amorphous oxide with a metal composition of In:Ga:Zn = 1:1:4, In atom (with a share of the trapped electrons; neighbours O at 2.05, 2.13, 2.18 and 2.19 Å; nearest metal Zn at 2.84 Å; 6.68 Å from the defect) at interstitial H (charge -1; as a hydroxyl; nearest metals Zn at 2.5 Å, Zn at 2.5 Å, Zn at 2.5 Å, Zn at 2.8 Å and Ga at 3.2 Å) by r²SCAN (remark: not checked against measurements; a learned potential made the glass; it may ionize in a larger cell; metals trap two of the electrons, and in HSE06 such forms are almost never as stable as charge +1; without the cell's charged background, about 0.2 eV higher per unit of positive charge; with the core hole its sign may differ) => initial-state In 1s core-level binding energy shift relative to the In average in the defect-free film 0.05 eV, ΔEB(In 1s, initial state) with respect to the same site in the defect-free cell -0.02 eV
amorphous oxide with a metal composition of In:Ga:Zn = 3:2:1, In atom (bonded to 4 O; to 5 O without the defect; 2.20 Å from the defect) at an O vacancy (charge +2; the missing O was bonded to 1 In, 1 Ga and 2 Zn; nearest metals In at 2.2 Å, Zn at 2.3 Å, Ga at 2.5 Å, Zn at 2.6 Å and In at 3.6 Å) by r²SCAN (remark: not checked against measurements; a learned potential made the glass; includes a lasting rearrangement of the glass; without the cell's charged background, about 0.2 eV higher per unit of positive charge; with the core hole its sign may differ) => initial-state In 1s core-level binding energy shift relative to the In average in the defect-free film 0.86 eV, ΔEB(In 1s, initial state) with respect to the same site in the defect-free cell 0.59 eV
amorphous In-Ga-Zn oxide (In:Ga:Zn = 3:1:2), In atom (bonded to 5 O and 1 H; to 5 O without the defect; 1.96 Å from the defect) at an O vacancy holding one H (charge -1; as H on metal; the missing O was bonded to 1 In and 2 Zn; nearest metals Zn at 1.8 Å, In at 1.9 Å, Zn at 1.9 Å, In at 3.1 Å and Ga at 3.5 Å) by r²SCAN (remark: not checked against measurements; a learned potential made the glass; it may ionize in a larger cell; metals trap two of the electrons, and in HSE06 such forms are almost never as stable as charge +1; without the cell's charged background, about 0.2 eV higher per unit of positive charge; with the core hole its sign may differ) => initial-state In 1s core-level binding energy shift relative to the In average in the defect-free film 0.24 eV, ΔEB(In 1s, initial state) with respect to the same site in the defect-free cell -0.17 eV
amorphous oxide with a metal composition of In:Ga:Zn = 1:2:1, In atom (bonded to 6 O; 3.90 Å from the defect) at an O vacancy holding one H (charge +1; as H on metal; the missing O was bonded to 1 In and 2 Ga; nearest metals Ga at 1.8 Å, In at 2.3 Å, Zn at 2.8 Å, Zn at 2.8 Å and Zn at 3.1 Å) by r²SCAN (remark: not checked against measurements; a learned potential made the glass; without the cell's charged background, about 0.2 eV higher per unit of positive charge; with the core hole its sign may differ) => initial-state In 1s core-level binding energy shift relative to the In average in the defect-free film 0.59 eV, ΔEB(In 1s, initial state) with respect to the same site in the defect-free cell -0.10 eV
amorphous InZnO_x (In/Zn = 2/1), In atom (with a share of the trapped electrons; neighbours O at 2.04, 2.19 and 2.51 Å; nearest metal In at 2.88 Å; 2.97 Å from the defect) at an O vacancy holding one H (charge -1; as H on metal; the missing O was bonded to 3 In; nearest metals In at 1.8 Å, In at 2.0 Å, In at 3.0 Å, In at 3.5 Å and Zn at 3.5 Å) by r²SCAN (remark: not checked against measurements; a learned potential made the glass; it may ionize in a larger cell; metals trap two of the electrons, and in HSE06 such forms are almost never as stable as charge +1; includes a lasting rearrangement of the glass; without the cell's charged background, about 0.2 eV higher per unit of positive charge; with the core hole its sign may differ) => initial-state In 1s core-level binding energy shift relative to the In average in the defect-free film 0.30 eV, ΔEB(In 1s, initial state) with respect to the same site in the defect-free cell 0.45 eV
amorphous InZnO_x (In/Zn = 1/1), In atom (bonded to 5 O; to 4 O without the defect; 2.76 Å from the defect) at interstitial H (charge -1; as a hydroxyl; nearest metals Zn at 2.3 Å, Zn at 2.5 Å, In at 2.8 Å, Zn at 3.3 Å and In at 3.3 Å) by r²SCAN (remark: not checked against measurements; a learned potential made the glass; it may ionize in a larger cell; metals trap two of the electrons, and in HSE06 such forms are almost never as stable as charge +1; without the cell's charged background, about 0.2 eV higher per unit of positive charge; with the core hole its sign may differ) => initial-state In 1s core-level binding energy shift relative to the In average in the defect-free film 0.21 eV, ΔEB(In 1s, initial state) with respect to the same site in the defect-free cell -0.27 eV
amorphous InGaO_x (In/Ga = 3/1), In atom (bonded to 6 O; to 5 O without the defect; 3.26 Å from the defect) at an O vacancy (charge +2; the missing O was bonded to 3 In and 1 Ga; nearest metals In at 2.2 Å, Ga at 2.2 Å, In at 2.3 Å, In at 2.5 Å and In at 3.3 Å) by r²SCAN (remark: not checked against measurements; a learned potential made the glass; the structure isn't a minimum in HSE06; without the cell's charged background, about 0.2 eV higher per unit of positive charge; with the core hole its sign may differ) => initial-state In 1s core-level binding energy shift relative to the In average in the defect-free film 0.04 eV, ΔEB(In 1s, initial state) with respect to the same site in the defect-free cell 0.07 eV
amorphous InZnO_x (In/Zn = 5/1), In atom (with a share of the trapped electrons; neighbours O at 2.05, 2.06 and 2.43 Å; nearest metal In at 2.91 Å; 2.26 Å from the defect) at an O vacancy (charge 0; the missing O was bonded to 3 In; nearest metals In at 2.3 Å, In at 2.3 Å, In at 2.4 Å, In at 2.8 Å and In at 3.2 Å) by r²SCAN (remark: not checked against measurements; a learned potential made the glass; with the core hole its sign may differ) => initial-state In 1s core-level binding energy shift relative to the In average in the defect-free film 0.62 eV, ΔEB(In 1s, initial state) with respect to the same site in the defect-free cell 0.02 eV
In₂O₃ in the amorphous phase, In atom (bonded to 5 O; to 6 O without the defect; 2.95 Å from the defect) at interstitial H (charge -1; as a hydroxyl; nearest metals In at 2.5 Å, In at 2.6 Å, In at 2.7 Å, In at 2.9 Å and In at 3.0 Å) by r²SCAN (remark: not checked against measurements; a learned potential made the glass; it may ionize in a larger cell; metals trap two of the electrons, and in HSE06 such forms are almost never as stable as charge +1; without the cell's charged background, about 0.2 eV higher per unit of positive charge; with the core hole its sign may differ) => initial-state In 1s core-level binding energy shift relative to the In average in the defect-free film 0.00 eV, ΔEB(In 1s, initial state) with respect to the same site in the defect-free cell 0.08 eV
amorphous InGaO_x (In/Ga = 1/1), In atom (bonded to 5 O; 2.64 Å from the defect) at an O vacancy holding one H (charge -1; as H on metal; the missing O was bonded to 3 In and 1 Ga; nearest metals Ga at 1.9 Å, In at 2.4 Å, In at 2.6 Å, In at 2.7 Å and In at 3.1 Å) by r²SCAN (remark: not checked against measurements; a learned potential made the glass; it may ionize in a larger cell; metals trap two of the electrons, and in HSE06 such forms are almost never as stable as charge +1; includes a lasting rearrangement of the glass; without the cell's charged background, about 0.2 eV higher per unit of positive charge; with the core hole its sign may differ) => initial-state In 1s core-level binding energy shift relative to the In average in the defect-free film 0.83 eV, ΔEB(In 1s, initial state) with respect to the same site in the defect-free cell 0.47 eV
amorphous InGaO_x (In/Ga = 2/1), In atom (bonded to 5 O and 1 H; to 6 O without the defect; 1.90 Å from the defect) at interstitial H (charge -1; as H on metal; nearest metals Ga at 1.7 Å, In at 1.9 Å, Ga at 3.0 Å, In at 3.2 Å and In at 3.4 Å) by r²SCAN (remark: not checked against measurements; a learned potential made the glass; the structure isn't a minimum in HSE06; usually not the lowest form at this charge; without the cell's charged background, about 0.2 eV higher per unit of positive charge; with the core hole its sign may differ) => initial-state In 1s core-level binding energy shift relative to the In average in the defect-free film 0.07 eV, ΔEB(In 1s, initial state) with respect to the same site in the defect-free cell -0.38 eV
amorphous InGaO_x (In/Ga = 1/2), In atom (bonded to 5 O; to 6 O without the defect; 2.77 Å from the defect) at an O vacancy (charge 0; the missing O was bonded to 3 In and 1 Ga; nearest metals Ga at 1.8 Å, In at 2.0 Å, In at 2.0 Å, In at 2.8 Å and In at 3.6 Å) by r²SCAN (remark: not checked against measurements; a learned potential made the glass; with the core hole its sign may differ) => initial-state In 1s core-level binding energy shift relative to the In average in the defect-free film 0.20 eV, ΔEB(In 1s, initial state) with respect to the same site in the defect-free cell -0.06 eV